| Crystal | Space group | System | Functional | Remark | Nearest-neighbour distance dNN of Li (neighbour: N), charge +2 [Å] | off-centre displacement of the Li atom at charge +2 [Å] | Nearest-neighbour distance dNN of Li (neighbour: N), charge +1 [Å] | off-centre displacement of the Li atom at charge +1 [Å] |
|---|---|---|---|---|---|---|---|---|
| YAl3N4 | Cm | Li on Al's site, an ordered alloy, on the 2a site with 4 N neighbours at a mean 1.95 Å | r²SCAN | this charge state isn't settled | 1.97 | 0.71 | 2.01 | 0.55 |